Computed values

CoNi₄W₃ (P4/mmm) | PET-OMat-S (machine-learned potential) (remark: without LO-TO splitting) | highest zone-center phonon frequency: 238 cm⁻¹
CuPt₂Zn (Pmmm) | PET-OMAD-S (machine-learned potential) (remark: without LO-TO splitting) | highest zone-center phonon frequency: 219 cm⁻¹
Au₂Ga₂LaPd (P-3m1) | PET-OMat-S (machine-learned potential) (remark: without LO-TO splitting) | highest zone-center phonon frequency: 171 cm⁻¹
Ni2AgCu2In (P3m1) | SevenNet-0 (machine-learned potential) (remark: without LO-TO splitting) | highest zone-center phonon frequency: 206 cm⁻¹
ZnBr3 (C2) | GGA-PBEsol (remark: without LO-TO splitting) | highest zone-center phonon frequency: 225 cm⁻¹
Y3Ni2Au3 (P-62m) | MACE-MPA-0 (machine-learned potential) (remark: without LO-TO splitting) | highest zone-center phonon frequency: 148 cm⁻¹
Cu₂Sn₂Sr₃ (Immm) | PET-MAD-S 1.6 (machine-learned potential) (remark: without LO-TO splitting) | highest zone-center phonon frequency: 176 cm⁻¹
C₅H₈N₄O₄ (Cc) | r2SCAN+D3(BJ) (remark: without LO-TO splitting) | highest zone-center phonon frequency: 3589 cm⁻¹
MgSe₆Zn₅ (P3m1) | MACE-MPA-0 (machine-learned potential) (remark: without LO-TO splitting) | highest zone-center phonon frequency: 302 cm⁻¹
Ag₅Cl₄F (I4/mmm) | WC (remark: without LO-TO splitting) | highest zone-center phonon frequency: 272 cm⁻¹
TiTaFeIr (F-43m) | GGA-PBEsol (remark: without LO-TO splitting) | highest zone-center phonon frequency: 239 cm⁻¹
Sc8SnSi3N2 (Amm2) | PET-OMat-S (machine-learned potential) (remark: without LO-TO splitting) | highest zone-center phonon frequency: 576 cm⁻¹
CdCrO₁₀Si₄ (P4/ncc) | HSE (remark: without LO-TO splitting) | highest zone-center phonon frequency: 1294 cm⁻¹
As₂Li₄Sr (R-3m) | PET-MAD-S 1.6 (machine-learned potential) (remark: without LO-TO splitting) | highest zone-center phonon frequency: 421 cm⁻¹
K2GeCl6 (I4/m) | GGA-PBEsol (remark: without LO-TO splitting) | highest zone-center phonon frequency: 312 cm⁻¹
V2WCr2 (R-3m) | GGA-PBEsol (remark: without LO-TO splitting) | highest zone-center phonon frequency: 308 cm⁻¹